r2SCAN gives Mn3C2 in Pnma a per-atom electron population of the occupied Mn(3d) states of 5.6, a DOS-weighted average of E − E_F over occupied Mn 3d states of -2.99 eV, a per-atom electron population of the occupied C(2p) states of 3.5 and a DOS-weighted average of E − E_F over occupied C 2p states of -4.77 eV.
r2SCAN gives rhombohedral Ni₂RuPtAl₄ in R3̄m, no. 166 a per-atom electron population of the occupied Ni(3d) states of 8.9, a DOS-weighted average of E − E_F over occupied Ni 3d states of -2.22 eV, a per-atom electron population of the occupied Ru(4d) states of 7.7, a DOS-weighted average of E − E_F over occupied Ru 4d states of -2.75 eV, a per-atom electron population of the occupied Pt(5d) states of 9.1 and a DOS-weighted average of E − E_F over occupied Pt 5d states of -4.74 eV.
r2SCAN predicts that β-CoSn₃ has a per-atom electron population of the occupied Co(3d) states of 8.0, a DOS-weighted average of E − E_F over occupied Co 3d states of -1.82 eV, a per-atom electron population of the occupied Sn(5s) states of 1.5, a DOS-weighted average of E − E_F over occupied Sn 5s states of -7.22 eV, a per-atom electron population of the occupied Sn(5p) states of 2.5 and a DOS-weighted average of E − E_F over occupied Sn 5p states of -3.63 eV.
r2SCAN+rVV10 predicts that orthorhombic C₂H₃Cl₃GaN in Pnma, no. 62 has a per-atom electron population of the occupied Ga(4s) states of 0.8, an occupied Ga 4s band center relative to the valence band maximum of -7.83 eV, a per-atom electron population of the occupied Ga(4p) states of 0.9, an occupied Ga 4p band center relative to the valence band maximum of -2.73 eV, a per-atom electron population of the occupied C(2p) states of 2.6 and an occupied C 2p band center relative to the valence band maximum of -4.43 eV.